DFT results

Cs2NaAlCl6 [Fm-3m]
functional: PBE+D3(BJ)
remark: doubtful
harmonic mean of the directional hole effective masses: 1.702 m₀

defect chalcopyrite cadmium gallium selenide [I-4], +2% equibiaxial strain in (110), other strain components zero
functional: r²SCAN
harmonic mean of the directional hole effective masses: 0.406 m₀
total energy per atom referenced to zero strain: 5.280 meV/atom
average in-plane normal stress (+ tensile, − compressive): 1.717 GPa

H2O [P42nm], +3.6% uniaxial strain along [001], other dimensions held
functional: r²SCAN+D3(BJ)
harmonic mean of the directional hole effective masses: 2.401 m₀
total energy per atom referenced to zero strain: 0.225 meV/atom
uniaxial tensile stress (negative in compression): 1.389 GPa

Ga5BP6 [Cm]
functional: revPBE
harmonic mean of the directional hole effective masses: 0.256 m₀